Calculated properties

[PBEsol] LaYAl2O6 (lanthanum yttrium aluminum oxide) [R32] (remark: doubtful): direction-averaged hole mass m_h (harmonic mean) = 0.982 m_e
[PBEsol] Ga2ScAlO6 (gallium scandium aluminum oxide) [P1] (remark: doubtful): direction-averaged hole mass m_h (harmonic mean) = 3.292 m_e
[vdW-DF2] stishovite (SiO2): direction-averaged hole mass m_h (harmonic mean) = 1.323 m_e
[PBE+D3] K2PbO3 (potassium lead oxide) [Cmcm] (remark: doubtful): direction-averaged hole mass m_h (harmonic mean) = 2.050 m_e
[PBE] InGaAlAs3 (indium gallium aluminum arsenide) [Imm2] (remark: doubtful: the gap is so narrow that the bands may be inverted): direction-averaged hole mass m_h (harmonic mean) = 0.061 m_e
[PBE] BiSbSe2Te [R3m]: direction-averaged hole mass m_h (harmonic mean) = 0.124 m_e
[LAK] Pb2BiSb3O6S6 [P1]: direction-averaged hole mass m_h (harmonic mean) = 1.633 m_e
[PBE] InAlO3 [R3c]: direction-averaged hole mass m_h (harmonic mean) = 2.719 m_e